Calculated properties

* tetragonal BiCuSeO [P4/nmm], +0.75% biaxial strain in the (001) plane: r²SCAN energy relative to the unstrained cell 0.889 meV/atom, mean in-plane stress, positive in tension 1.075 GPa
* YZrIr2Al [I-4m2], -2.4% uniaxial strain along [001]: PBEsol (remark: doubtful) energy relative to the unstrained cell 5.116 meV/atom
* YPdP [P63/mmc], +3% biaxial strain in the (0001) plane: HSE06 energy relative to the unstrained cell 30.72 meV/atom, mean in-plane stress, positive in tension 8.284 GPa
* Mg2Zn3Te5 [I-4m2], -0.75% uniaxial strain along [110]: r2SCAN+D4 energy relative to the unstrained cell 0.172 meV/atom, uniaxial stress, positive in tension -0.240 GPa